Simulation summary

Calculations on an O atom (bonded to 1 In and 3 Ga at 1.86 to 2.23 Å) in a-InGaO (In:Ga = 1:2) (defect-free, melt-quenched sample 8) with r2SCAN with semicore states (remark: such values missed their lab check; a learned potential made the glass) yield a C_Q (e²qQ/h) of ¹⁷O of 2.48 MHz.
With LAK on r2SCAN geometries, we obtain for an O atom (bonded to 3 Ga; to 4 Ga without the defect; 2.93 Å from the defect) at an O vacancy holding two H (charge +2; as one H on metal and a hydroxyl; the missing O was bonded to 3 Ga; nearest metals Ga at 1.8 Å, Ga at 2.1 Å, Ga at 2.1 Å, Ga at 3.1 Å and Ga at 3.6 Å) in a-InGaO (In:Ga = 1:5) (remark: such values missed their lab check; a learned potential made the glass) a C_Q (e²qQ/h) of ¹⁷O of 5.43 MHz.
Calculations on an O atom (bonded to 2 Ga and 1 Zn; to 2 Ga without the defect; 3.05 Å from the defect) at interstitial H (charge +1; as a hydroxyl; nearest metals Ga at 2.4 Å, Ga at 2.6 Å, Zn at 2.6 Å, Ga at 2.6 Å and Zn at 3.2 Å) in amorphous Ga-Zn oxide (Ga:Zn = 2:1) with r2SCAN (remark: such values missed their lab check; a learned potential made the glass) yield a C_Q (e²qQ/h) of ¹⁷O of 6.22 MHz and a η (EFG) of 0.45.
Calculations on an O atom (bonded to 2 Ga and 1 Zn; 3.31 Å from the defect) at an O vacancy with one H 2.1 Å away (charge -1; as H on metal; the missing O was bonded to 1 In, 1 Ga and 1 Zn; the metals nearest to the vacant site are Zn at 1.5 Å, Ga at 1.6 Å, In at 2.4 Å, Ga at 3.1 Å and Zn at 3.3 Å) in amorphous In-Ga-Zn oxide (In:Ga:Zn = 1:3:2) with r2SCAN (remark: such values missed their lab check; a learned potential made the glass; the structure isn't a minimum in HSE06; metals trap two of the electrons, and in HSE06 such forms are almost never as stable as charge +1) yield a C_Q (e²qQ/h) of ¹⁷O of 5.18 MHz and a η (EFG) of 0.45.